Simulation summary

According to r2SCAN, Au3Cu (No. 221) has a formation energy of -0.02 eV per atom. In the lab, Au3Cu (phase not stated) shows a formation enthalpy of -16.1 kJ/mol (298 K). At the r2SCAN level, Na2CuTlF6 (No. 225) shows a density of 4.585 g/cm³, a mean distance to the nearest neighbour of 2.225 Å, a lattice constant a of 8.526 Å and a mean distance from the Na site to its 12 nearest neighbours of 3.018 Å. According to HSE06, Ru4Si3Ge (No. 146) (ε_[1-100] = -2.4%, uniaxial) has a volume of 13.0 Å³ per atom. At the r2SCAN level, Pd2Pb (No. 194) (under biaxial strain of +2% in the (0001) plane) shows a lattice constant a of 4.753 Å, a lattice constant c of 5.672 Å, a density of 12.57 g/cm³, a mean distance to the nearest neighbour of 2.775 Å, a shortest distance from Pd to its first shell of neighbours of 2.744 Å and a longest distance from Pd to its first shell of neighbours of 3.089 Å. At the r²SCAN+D3(BJ) level, C10H6In2F4N4 (No. 12) shows a formation energy of -0.32 eV per atom. According to PBEsol, CdSnCu2O4 (No. 25) has a magnetic moment of 0.09 μB per atom. At the PET-MAD-S 1.6 (machine-learned potential) level, Ga5P2AsSb2 (R3m) shows a bulk modulus of 61 GPa. At the r2SCAN level, YSc2GaN4 (P1) (Cm order with 54% unlike pairs) shows a computed band gap of 1.06 eV. According to HSE06, Ag3POSe3 (No. 8) (remark: doubtful: it includes the strain energy of another functional's geometry) has a formation energy of -0.45 eV per atom. At the PET-OMat-S (machine-learned potential) level, Nb4CrOsB4 (No. 83) shows a bulk modulus of 262 GPa. At the HSE06 level, MnP-type molybdenum monoarsenide (No. 62) (under biaxial strain of -2% in the (001) plane) shows a volume of 15.5 Å³ per atom. At the HSE06 level, ScAsO3 (No. 160) shows a density of 3.829 g/cm³, a mean distance to the nearest neighbour of 1.843 Å, a lattice constant a of 5.733 Å, a lattice constant c of 7.673 Å and a mean distance from the Sc site to its 6 nearest neighbours of 2.142 Å. According to r2SCAN, MgZn4Se4Te (No. 44) (under biaxial strain of -3.6% in the (001) plane) has a volume of 23.7 Å³ per atom. At the PBEsol level, HfTi4N (No. 15) (under biaxial strain of +3.6% in the (010) plane) shows a volume of 15.9 Å³ per atom. At the mBJ level, CaBi2O6 (No. 162) (under biaxial strain of +1% in the (10-10) plane) shows a hole mass (harmonic mean over directions) of 5.138 m_e. At the r2SCAN level, Gd2Co2B3C (No. 1) shows a density of states within about 0.2 eV of the Fermi level of 0.433 states/eV per atom, a spin polarisation near the Fermi level of 17.57 % and a largest spin moment on one atom of 7.029 μB.